Calculated properties

crystal; space group; method; remark; theoretical band gap [eV]
Zn2PaPuO8; No. 65; r2SCAN; -; 1.14
CsSbTeO6; No. 74; r2SCAN; -; 1.61
NaSc(CN2)2; No. 60; HSE06; -; 4.41
ScHfPd2; No. 225; r2SCAN; -; 0.00
CaTmInCl6; No. 163; HSE06; 4f levels left out; 4.56
LaMn2Ir3; P6/mmm; r2SCAN; -; 0.00
Ca2SnSe3; Immm; HSE06; -; 1.68
Cs2BeSe2; No. 65; HSE06; -; 3.67
Rb2NaVF6; No. 166; HSE06; -; 3.62
TiCrCo; No. 38; HSE06; -; 0.00
PuNiAsN; P4/nmm; HSE06; -; 0.00
C6H6IN; No. 145; HSE06; -; 4.02
K2OsNCl5; No. 62; HSE06; -; 3.34
Ni2V4O9; No. 9; HSE06; -; 1.61
Ag2Ni2O5; No. 69; HSE06; -; 0.00
platinum monobromide; No. 166; HSE06; -; 1.06
Rb2NaNpS4; No. 10; r²SCAN+rVV10; -; 0.85
C16H28Cl2N4PdS2; No. 2; HSE06; -; 4.20
Ag2PbMnBr8; No. 10; r²SCAN+U+rVV10; -; 0.00
C10H10Br2CdN2; Pnnm; HSE06; -; 3.99
Cs3Ag2NpBr9; P-3m1; r²SCAN+U; -; 0.57
TaCu4Zn5; No. 123; r2SCAN; -; 0.00
Li3SmHo2S6; No. 12; HSE06; 4f levels left out; 2.81
Mg3Pt3CuZn2; No. 189; r2SCAN; -; 0.00